Computed values

In-Zn-O in the amorphous phase (In:Zn at. ratio 1:1), Zn atom (neighbours O at 1.91, 1.96 and 2.07 Å; H at 1.60 Å; nearest metal Zn at 2.82 Å; 1.6 Å from the defect) at an O vacancy with one H 2.3 Å away (charge -1; as H on metal; the missing O was bonded to 1 In and 3 Zn; the metals nearest to the vacant site are In at 1.5 Å, Zn at 1.7 Å, Zn at 1.9 Å, Zn at 2.4 Å and Zn at 3.4 Å); LAK ΔSCF on r²SCAN geometries (remark: not checked against measurements; a learned potential made the glass; it may ionize in a larger cell; metals trap two of the electrons, and in HSE06 such forms are almost never as stable as charge +1; without the cell's charged background, about 0.2 eV higher per unit of positive charge); EB(Zn 2p) − ⟨EB(Zn 2p, defect-free film)⟩: -0.17 eV
pristine β-Ga₂O₃(010), band of the antisymmetric Mo-O stretch of O bonded to Ga and Mo (mixed with the Ga-O stretch of O bonded to Ga and Mo; one mode per cell) at the reacting site after the step MoO2Cl2 → MoO2Cl* + Cl*, 1.4 nm² supercell; GGA-PBEsol (remark: not checked against measurements; other bonds also changed, which the equation doesn't show; the product may have lower forms); IR intensity per cell with the field normal to the surface: 14 km/mol
the first transition state in the aqueous cleavage of the Si-N bond of SiF3-N(SiH3)2 (a cluster model of silicon nitride) by HF, 1 further explicit water, etchant at 1 mol/L, associative path; at this point: Si-F forms and H transfer; ωB97M-V/SMD//B3LYP-D4; bond order (Wiberg) of the Si–N linkage to the departing fragment: 0.80; IAO atomic charge at the Si centre: 2.02 e; q_IAO(leaving N): -1.35 e; Wiberg index for the partially formed Si-F bond: 0.20
(111)-oriented TiN with one NH on every N site of the next growth layer, F atom (in F3Ti; bonded to Ti; one of 3 alike) of the adsorbed product of the step N-H* + TiF4 → N-TiF3* + HF, adsorbed at a surface density of 1.08 × 10¹⁴ per cm²; r²SCAN+rVV10 (remark: an idealized termination; the product may have lower forms); bond distance R(F–Ti): 1.80 Å; height relative to the topmost heavy atom of the surface before adsorption: 2.5 Å
Fe_6 cluster on the clean wurtzite ZnO(101̄0) surface, energetically preferred 3D or upright adsorption geometry; r²SCAN+rVV10; min. d(Fe–Fe), intracluster: 2.24 Å; nearest-neighbor distance to a surface O atom: 1.93 Å; Bader charge transfer from the cluster to the support (positive when the cluster loses electrons): 1.36 e; Hirshfeld net spin population N↑ − N↓ of the cluster: 19.1 Bohr magnetons; E_adh, frozen free-cluster reference (positive = bound): 7.43 eV
TaF₅(ads) → TaF₄(ads) + F(ads) on Al₃Ta(110) (Al termination, H precoverage 17.2 nm⁻²), 1.4 nm² surface supercell; r²SCAN+rVV10//rev-vdW-DF2 (remark: the same calculation in rev-vdW-DF2 missed its lab check on clean surfaces' barriers; the surface itself rearranges; the search may have missed a lower arrangement of the layer; may include a further rebuilding of the surface); forward activation barrier from the adsorbed reactant: 0.73 eV
reaction H₂* → 2 H* on Si-terminated NiSi₂(111) precovered with 13.0 Ni per nm², 1.15 nm² surface supercell; r²SCAN+rVV10//rev-vdW-DF2 (remark: the same calculation in rev-vdW-DF2 missed its lab check on clean surfaces' barriers; it binds differently on the clean surface); ΔETS relative to the clean surface (gas-phase reference for both): -0.98 eV
CuAl2 (space group I4/mcm), Sb on Cu's site; optB86b-vdW on r²SCAN geometries (remark: not checked against measurements); dissolution energy of Sb with elemental bulk Sb and Cu as reference states: 2.13 eV